DFT results

Compound, System, Theory, Remark, Result
hydrogen-terminated Si(111) surface with one H atom bonded to each topmost Si, "reaction Si-H* + MgCp2 → Si-Mg(C5H5)* + CpH (ligand exchange on a hydrogen-ended surface), simulation cell of area 1.15 nm²", transition-state theory on HSE06-D3(BJ)//r²SCAN+rVV10 with a ωB97M-V cluster correction, not checked against measurements, "log10 k for the surface reaction of the adsorbed reactant (k in s⁻¹, 100 °C) -11.4; log10 k for the surface reaction of the adsorbed reactant (k in s⁻¹, 200 °C) -6.3; log10 k for the surface reaction of the adsorbed reactant (k in s⁻¹, 300 °C) -2.9; log10 k for the surface reaction of the adsorbed reactant (k in s⁻¹, 400 °C) -0.5"
(101) surface of α-cristobalite SiO2 with 4.9 Q³ silanols per nm², "reaction O-H* + SiHCl3 → O-SiCl3* + H2 (first ligand exchange), simulation cell of area 1.63 nm²", transition-state theory on HSE06-D3(BJ)//r²SCAN+rVV10, r2SCAN+rVV10 missed its lab check on barriers, "log10 k for the surface reaction of the adsorbed reactant (k in s⁻¹, 300 °C) -0.9; log10 k for the surface reaction of the adsorbed reactant (k in s⁻¹, 400 °C) 1.0"
"otherwise clean 2×1 surface of fully strained Si0.5Ge0.5(001) on Si, in-plane strain −2.0%", "reaction Cl* + H* → HCl(g) (recombinative desorption) at neighbouring atoms of two dimers in one row (Si-Cl and Si-H), surface supercell of 2.36 nm²", transition-state theory on r²SCAN+rVV10, this method missed its lab check on barriers; one random arrangement of the alloy; the products lie above the transition state; the saddle may be that of another motion, "log k (base 10, s⁻¹), 400 °C -2.9; log k (base 10, s⁻¹), 600 °C 1.1; log k (base 10, s⁻¹), 800 °C 3.6; log k (base 10, s⁻¹), 1000 °C 5.3"